First-principles data

formula; symmetry; system; method; result
C; Fd-3m; interstitial H next to As on a lattice site (H_i–As_C), C3v-symmetric defect, net charge 0; RPBE at r2SCAN's lattice; H-As bond distance at the defect site 1.451 Å
gaseous RuClBr3; -; name: tribromochlororuthenium; ωB97M-V without VV10//ωB97X-D3(BJ); permanent electric dipole moment 0.24 D